Computed values

| compound | case | method | remark | result |
|---|---|---|---|---|
| amorphous SiO$_{2}$ with 4.1 OH/nm² | reaction O-H* + HfCl4 → O-HfCl3* + HCl at a full inhibitor layer of dichlorodimethylsilane (bound by SiMe2Cl2 + H* → SiC2H6Cl* + HCl; 2.8 per nm²), 1.45 nm² cell | HSE06-D3(BJ)//r²SCAN+rVV10 | not checked against measurements; one patch of a glass that a learned potential made; the slab has a lower form | transition-state energy (relative to the separated reactants) 0.18 eV; activation barrier (from the adsorbed state) 0.81 eV; shift of the transition-state energy by the inhibitor (inhibited less uninhibited surface, each at its best site) 0.92 eV; reaction energy (from the separated reactants to the adsorbed products) -0.20 eV; reaction energy (from the separated reactants to the separated products) 0.20 eV |
| amorphous Si$_{36}$O$_{75}$H$_{6}$ cell representing SiO$_{2}$ with one OH per six silicon atoms | reaction Si-OH + HCl → Si-Cl + H2O of one molecule with one Si-OH bond, at one 1.61 Å bond picked for a low transition state, with the attacked Si bonded to 4 O, and the leaving O to 1 H and 1 Si at an angle of 125° to the bond | r²SCAN on r²SCAN+rVV10 geometries | barely checked against measurements; the glass is a bond-switching model; probably about 0.2 eV too low, to judge by coupled cluster on molecules; the highest of 2 saddles | transition-state energy (relative to the free gas and the empty glass) 0.88 eV; activation barrier (from the molecule's lowest state beside the bond) 0.92 eV |